ferroelectric LiTaO3 (R3c) (+3% uniaxial strain along [0001], other dimensions held) was studied in r2SCAN meta-GGA, where its total energy per atom referenced to zero strain equals 8.125 meV per atom and its uniaxial stress σ (positive in tension) equals 8.095 GPa.

α-TeO<sub>2</sub> (+2.4% [100] uniaxial strain) was studied in r²SCAN+rVV10, where its total energy per atom referenced to zero strain equals -0.070 meV per atom and its uniaxial stress σ (positive in tension) equals 0.086 GPa.

B<sub>3</sub>PAsSb (P3m1, No. 156) (-0.75% isotropic strain within the (0001) plane) was studied in PET-MAD-S 1.6 (machine-learned potential), where its total energy per atom referenced to zero strain equals 1.791 meV per atom and its average in-plane stress (σ<sub>xx</sub> + σ<sub>yy</sub>)/2 (tensile > 0) equals -2.700 GPa.

fergusonite LaNbO<sub>4</sub> (C2/c, No. 15) (+1.6% axial strain along [001] at fixed cross-section) was studied in GGA-PBEsol, where its total energy per atom referenced to zero strain equals 2.291 meV per atom and its uniaxial stress σ (positive in tension) equals 3.285 GPa.

awaruite (Ni<sub>3</sub>Fe) (-3% axial strain along [110] at fixed cross-section) was studied in EAM (force field), where its total energy per atom referenced to zero strain equals 9.917 meV per atom and its uniaxial stress σ (positive in tension) equals -10.02 GPa.

Cd2Zn3O5 (Cm) (-2.4% uniaxial strain along [100]) was studied in GGA-PBEsol, where its total energy per atom referenced to zero strain equals 2.736 meV per atom and its uniaxial stress σ (positive in tension) equals -2.683 GPa.

Within GGA-PBEsol, ordered Cd<sub>0.25</sub>Zn<sub>0.75</sub>O (R3m, No. 160) (-1.6% isotropic strain within the (11-20) plane) is found to have a total energy per atom referenced to zero strain of 3.693 meV per atom and an average in-plane stress (σ<sub>xx</sub> + σ<sub>yy</sub>)/2 (tensile > 0) of -2.822 GPa.

ZrS<sub>3</sub> (P2<sub>1</sub>/m, No. 11) (+1% [100] uniaxial strain) was studied in r²SCAN+D3(BJ), where its total energy per atom referenced to zero strain equals 0.661 meV per atom and its uniaxial stress σ (positive in tension) equals 1.006 GPa.